Simulation summary

We ran r2SCAN+rVV10 on the reaction O-H* + HfCp(NMe2)3 → O-Hf(C5H5)(NMe2)2* + HNMe2 (HfCp(NMe2)3 = (cyclopentadienyl)tris(dimethylamido)hafnium) at a full inhibitor layer of pivalic acid (bound by tBuCOOH + OH* → C5H9O2* + H2O; 3.3 per nm²) on a-HfO₂ slab with 6.7 surface OH per nm² (1.19 nm² of surface per supercell) (remark: a surface atom is drawn up, over an unknown barrier; an unconfirmed saddle; one patch of a glass that a learned potential made) and found that its H–N distance between the reacting atoms in the transition state is 1.55 angstrom, its Hf–O distance between the reacting atoms in the transition state is 2.67 angstrom, its O–H distance between the reacting atoms in the transition state is 1.05 angstrom and its Hf–N distance between the reacting atoms in the transition state is 2.20 angstrom.

We ran r2SCAN ΔSCF on As on Ge's site next to N on Ge's site in diamond-cubic Ge (space group Fd-3m) (at the measured lattice, charge 0, atom: Ge with 1 N at 1.94 Å and 3 Ge at 2.45 to 2.53 Å, 1.9 Å from the defect) (remark: such values missed their lab check; one k-point can split like atoms by about 0.3 eV) and found that its Ge 2p core-level shift relative to the perfect crystal is 0.44 eV, its Ge 2p BE shift due to initial-state effects, relative to the perfect lattice is 0.32 eV and its screening contribution to the Ge 2p binding-energy shift with respect to the pristine crystal is 0.12 eV.

When the reaction CH2NH* → CH2* + NH* on Ru(10-11) is calculated with RPBE//rev-vdW-DF2 (remark: not checked against measurements), the ΔE of reaction with adsorbates at infinite separation is -0.70 eV.

We ran r²SCAN on a Zn atom (bonded to 4 O; 3.86 Å from the defect) at an O vacancy (charge 0; the missing O was bonded to 1 In and 2 Ga; nearest metals Ga at 1.5 Å, Ga at 1.6 Å, In at 2.3 Å, Zn at 3.1 Å and Ga at 3.4 Å) in amorphous In-Ga-Zn-O (In:Ga:Zn = 1:1:2) (remark: such values missed their lab check; a learned potential made the glass) and found that its ⁶⁷Zn quadrupolar coupling constant C_Q is -21.8 MHz and its EFG asymmetry parameter η is 0.50.

We ran LAK on ZnLi₂Si (space group No. 194) (cell and coordinates from the r²SCAN meta-GGA) and found that its (ρ₀λ)_a, constant mean free path is 37.1 ×10⁻¹⁶ Ω m², its ρλ along the c axis at constant λ is 154 ×10⁻¹⁶ Ω m² and its resistivity-mean free path product ρλ in the constant-λ approximation (from the orientationally averaged conductivity) is 49.7 ×10⁻¹⁶ Ω m².

We ran B2GP-PLYP-D3(BJ)//ωB97X-D3(BJ) on the splitting of a free TaCl₂Br₃ molecule into neutral TaCl₂Br₂ and Br fragments (remark: not checked against measurements) and found that its bond strength (BDE, 0 K) is 3.07 eV.

When a surface Zr atom (bonded to 6 O, and to O of the adsorbate; 1.6 Å below the adsorbate-free surface's top heavy atom; one of 2 alike) beside intact adsorbed acetylacetone (enol) on hydroxylated monoclinic ZrO2(-111), with 4.5 bridging OH per nm² (coverage 0.75 per nm²) is calculated with HSE06 ΔSCF on r2SCAN+rVV10 geometries (remark: its lab check passed, but had no case like this; its calibration, in a metal, may not carry over; at best metastable, as a reacted form is lower; a bond of the surface opens; less sure for a transition metal in a compound), the Zr 3d5/2 binding energy (referenced to the vacuum level of the adsorbate-free surface, calibrated to one measured line) is 185.88 eV.

When a Zn atom (bonded to 5 O at 1.95 to 2.12 Å) in low-density a-InGaZnO₄ model with ρ = 5.24 g·cm⁻³ (quenched, defect-free, sample ID 7) is calculated with HSE06 on r2SCAN geometries (remark: such values missed their lab check; a learned potential made the glass), the ⁶⁷Zn quadrupolar coupling constant C_Q is 9.2 MHz.

When a Mn-for-N substitution in Ta₂N (space group No. 162) (lowest of the nonequivalent sites, elemental-reference or zero-vacancy-energy bounds for the rich limits, equilibrium with other compounds disregarded) is calculated with optB86b-vdW on r2SCAN geometries (remark: not checked against measurements), the dissolution energy of Mn from bulk Mn (Ta-rich) is 3.61 eV and the dissolution energy of Mn from bulk Mn (N-rich) is 6.71 eV.

We ran PBEsol (partly with r2SCAN force constants) + T-matrix and Boltzmann transport on an In-for-Be substitution in wurtzite BeO (space group No. 186) (q = -1, without phonon-carrier scattering, orientational average) (remark: the same calculation in r2SCAN missed its lab check on dopants that give free carriers; the defect's scattering is probably a little low; from a small supercell, whose images affect the defect strongly) and found that its lattice contribution to the thermal conductivity at room temperature with 1 × 10¹⁷ defects per cm³ is 369 W m-1 K-1, its lattice thermal conductivity at room temperature for a defect concentration of 1 × 10¹⁸ cm⁻³ is 356 W m-1 K-1, its phonon thermal conductivity at room temperature and a defect density of 1 × 10¹⁹ cm⁻³ is 280 W m-1 K-1, its lattice heat conductivity for 1 × 10²⁰ defects per cubic centimetre at room temperature is 109 W m-1 K-1 and its κL at room temperature with 1 × 10²¹ defects/cm³ is 24.4 W m-1 K-1.

We ran r2SCAN+rVV10//rev-vdW-DF2 on adsorbed MoOI₃ on Mo(321) (remark: the same calculation in rev-vdW-DF2 missed its lab check on binding energies; a pose with a barely broken bond is lower; some starts fell apart, so it may be short-lived) and found that its harmonic Gibbs free energy of adsorption at 10 Pa and 200 °C is -6.56 eV, its harmonic Gibbs free energy of adsorption at 10 Pa and 300 °C is -6.24 eV and its harmonic Gibbs free energy of adsorption at 10 Pa and 400 °C is -5.93 eV.

We ran RPBE on an N dangling bond (backed by two Si and one Ga) near the interface of Si3N4 on the polar faces of GaN (1.5 Å into the amorphous Si3N4 from interface 1, the Ga face, (0001), of GaN against Si3N4, total charge 0, reaction: N-H + H′2 → N-H′ + HH′) (remark: one path at one site in one model; not checked against measurements) and found that its ΔE‡ (forward) is 1.41 eV, its activation energy of the reverse reaction is 1.41 eV and its EFS − EIS is 0.00 eV.

When Ag on Co's site in B20 CoSi (space group P213) is calculated with r²SCAN (remark: not checked against measurements), the minimum principal component of the elastic dipole tensor (positive = expansive) is 12.3 eV, the intermediate eigenvalue of the elastic dipole tensor (positive for lattice expansion) is 12.3 eV and the maximum eigenvalue of the elastic dipole tensor Pij (positive = expansive) is 16.5 eV.

We ran r2SCAN on r2SCAN+rVV10 geometries on intact adsorbed BH3 on (101) surface of α-cristobalite SiO₂ with a single-silanol density of 4.9 nm⁻² (0.61 nm⁻² coverage) and found that its vacuum level with the adsorbate relative to that of the adsorbate-free surface is 0.32 eV.

We ran rev-vdW-DF2 on CoP₂ (space group No. 14) and found that its nearest-neighbour Co-Co distance is 2.657 angstrom, its closest Co-P contact is 2.197 angstrom and its nearest-neighbour P-P distance is 2.235 angstrom.

We ran B2GP-PLYP-D3(BJ)//ωB97X-D3(BJ) on the gas-phase dissociative ionization e⁻ + CuCl(OH) → CuCl⁺ + OH + 2 e⁻ (remark: not checked against measurements) and found that its 0 K thermochemical threshold energy is 11.94 eV.

When the gas-phase dissociative ionization e⁻ + GaH2(OSiMe3) → GaH2 + OSiMe3⁺ (rearranged) + 2 e⁻ is calculated with B2GP-PLYP-D3(BJ)//ωB97X-D3(BJ) (remark: not checked against measurements), the 0 K thermochemical threshold energy is 10.80 eV.

We ran GGA-PBEsol on chlorine atoms randomly occupying iridium lattice sites in AlIr (space group No. 221) (6% of Ir sites, equivalent to 2.8 per 100 total lattice sites) (remark: many defects may have changed form on relaxing) and found that its D_calc is 12.9 g/cm^3 and its (V − V_perfect)/V_perfect at equal number of lattice sites (uncertainty ≥ 0.5 pp) is 1.5 %.

When the reaction Si-CH3 + H2 → Si-H + CH4 of one molecule with one Si-CH3 bond in organosilicate glass (SiCOH) with CH3/Si = 1 (Si₂₂C₂₂O₃₃H₆₆ model) (attack at the Si of one SiO2C2 unit, 1.86 Å bond picked for low saddle-point energy, leaving C attached to 3 H and 1 Si at 110°, 111° and 112° to this bond) is calculated with r2SCAN+rVV10 (remark: not checked against measurements; the glass is a bond-switching model), the E(pre-reaction complex) − E(empty glass) − E(free molecule) is -0.07 eV.

When the aqueous-phase oxidation of Ge(SiH₃)(OH)₂-SiH₃ (a cluster representing SiGe) at the Ge-Si bond by the HO₂⁻ ion (3 further explicit waters, etchant at 1 mol/L, a second alternative to the lowest path found, multistep oxidation) is calculated with DLPNO-CCSD(T)/CBS//B3LYP-D4 plus ωB97M-V/SMD solvation (remark: this method missed its lab check; rough, as a constrained structure stands in for a saddle; ωB97M-V's barriers for Ge and SiGe are far above those from measured etch rates), the free energy of activation ΔG_act (25 °C, max. rise from reactants or any prior minimum) is 26.6 kJ/mol.

We ran LAK ΔSCF on r2SCAN geometries on a metal with a share of the trapped electrons at an O vacancy holding one H (charge -1; with two electrons trapped on metals) in amorphous In-Ga-Zn-O (In:Ga:Zn = 5:1:6) (remark: not checked against measurements; a learned potential made the glass; most sites may ionize in a larger cell; some sites aren't minima in HSE06; some sites include a lasting rearrangement of the glass; most sites are probably less stable than at charge +1) and found that its 1-sigma scatter of the In 3d core-electron binding energy shift (ΔCEBE) across 14 sites where the atom concerned is indium is 0.23 eV.

We ran RPBE + transition-state theory with a kT/h prefactor on a Ge-centred dangling bond with Si₂Ge back-bonds near the SiO₂/Si₀.₂₅Ge₀.₇₅(001) interface with Si₀.₂₅Ge₀.₇₅ at its own relaxed lattice constant (0.9 Å into the Si0.25Ge0.75 from interface 1, total charge 0, reaction: Ge-H → bare Ge + H in a nearby bond) (remark: one path at one site in one model; the products have a lower arrangement; the same calculation in HSE06 missed its lab check) and found that its log10 of the backward rate constant in s⁻¹, including ZPE correction, at 125 °C is 9.8 and its log10 of the backward rate constant in s⁻¹, including ZPE correction, at 400 °C is 11.3.

When polar orthorhombic HfO₂ (space group 29) with a cation-site Ce fraction of 6.25% (zero stress, single Hf₃₀Ce₂O₆₄ SQS, single domain, axis 1 ∥ long axis, axis 3 ∥ P (fluorite reference)) is calculated with LDA (remark: not checked against measurements), the elastic tensor component C44 is 93 GPa, the elastic tensor component C55 is 96 GPa and the elastic tensor component C66 is 136 GPa.

When the reaction 7 Al(CH3)3(g) + TiI4(g) → Al3Ti(s) + 4 AlI(g) + 21 CH3(g) is calculated with optB88-vdW//rev-vdW-DF2 (remark: this method missed its lab check, putting depositions too far uphill), the electronic energy change of the reaction, ΔE is 42.30 eV, the reaction free energy at 200 °C with each gas at 1 bar is 29.50 eV, the reaction free energy at 300 °C with each gas at 1 bar is 27.24 eV and the reaction free energy at 400 °C with each gas at 1 bar is 24.99 eV.

When a regular Si-O bond near the interface of monoclinic HfO2(001) on amorphous SiO2 (0.6 Å into the amorphous SiO2 from interface 1, total charge 0, reaction: Si-O + H2 → Si-H + H-O) is calculated with r2SCAN+rVV10 + transition-state theory with a kT/h prefactor (remark: one path at one site in one model; the bonds that change differ from those named; may include a change elsewhere in the stack; more than one step, with one saddle converged; not checked against measurements), the log10(kf/s⁻¹) with zero-point energy correction at 125 °C is -18.9, the log10(kf/s⁻¹) with zero-point energy correction at 400 °C is -5.7, the log10 of the backward rate constant in s⁻¹, including ZPE correction, at 125 °C is -3.0 and the log10 of the backward rate constant in s⁻¹, including ZPE correction, at 400 °C is 3.7.

We ran r2SCAN+rVV10 with PBEsol's Born charges and ε∞ on TiO₂ with a rutile-type crystal structure ((101) film strained 50% of the way to the lattice of SnO2, space group P1, the ideal rutile cell's axes, single domain at 0 K and fixed strain) (remark: this method missed its lab check; its symmetry isn't settled; undoped rutile TiO2 comes out much too soft) and found that its large-signal εr (E ⊥ film plane, ±1 MV/cm) is 341, its field-induced polarization perpendicular to the film at 1 MV/cm, for the stiffer field polarity is 29.99 μC/cm² and its dielectric energy storage density under 1 MV/cm perpendicular to the film for the stiffer field sign is 15.51 J/cm³.

We ran HSE06 on r2SCAN+rVV10 geometries on monoclinic (P21/c) HfO2 with Te on 3.12% of the cation sites (stress-free, one quasi-random Hf31TeO64 cell) (remark: not checked against measurements) and found that its computed energy band gap (counting any defect levels) is 4.70 eV.

We ran r2SCAN+rVV10 on a shorted LaNiO₃(001)/KNbO₃(001)/LaNiO₃(001) MFM stack (tetragonal P4mm ferroelectric, NiO₂ electrode termination) (17 cation planes thick, ending in KO, cubic perovskite LaNiO3 strained to fit the film, abrupt single-domain model, at the interface that the polarization points away from) (remark: not checked against measurements) and found that its N_contacts/A for K(film)–Ni(electrode) is 25.4 per nm², its length of the shortest contact between potassium in the film and nickel in the electrode is 3.31 angstrom, its average K(film)–Ni(electrode) contact distance is 3.31 angstrom, its N_contacts/A for K(film)–La(electrode) is 6.3 per nm², its length of the shortest contact between potassium in the film and lanthanum in the electrode is 3.61 angstrom and its average K(film)–La(electrode) contact distance is 3.61 angstrom.

We ran PBEsol + Boltzmann transport with electron-phonon scattering on cubic ReO₃ (space group No. 221) (remark: the same calculation in r2SCAN missed its lab check on Hall coefficients for a constant mean free path) and found that its ordinary RH (295 K, B → 0) is -2.75 ×10⁻¹⁰ m³/C and its Hall mobility limited by electron-phonon scattering at T = 295 K is 56 cm² V⁻¹ s⁻¹.

We ran CCSD(T)//ωB97X-D3(BJ) on the gas-phase dissociative electron attachment e⁻ + Si(SiMe3)F2 → Si(SiMe3)F⁻ + F (remark: not checked against measurements) and found that its 0 K thermochemical threshold energy is 4.42 eV.

We ran r²SCAN on germanium at the coincidence-lattice interface of copper (111) with the nitrogen-terminated (111) face of TiN (interfacial solute density of one atom per 0.66 nm², 4:3 surface cells in coincidence at 30°, TiN side strained by -2.4% and -2.4%) (remark: not checked against measurements; an idealized interface, with no sites tried inside the TiN) and found that its lowest segregation energy, referenced to a substitutional site in bulk Cu (negative values favour segregation) is 0.06 eV.

When decohesion at a (111) layer of silicon atoms substituting for copper in Cu (space group No. 225) (4.52 Si atoms/nm² (1 per 4 primitive surface cells), charge-neutral supercell, cleaved between atomic layers 2.06 Å apart) is calculated with r2SCAN+rVV10 on r2SCAN geometries (remark: the same calculation in r2SCAN missed its lab check), the change in relaxed work of separation per Si atom (bulk-to-surface segregation energy, negative if embrittling) is -0.49 eV and the relative change in relaxed cleavage energy compared with the pristine crystal is -9.6 %.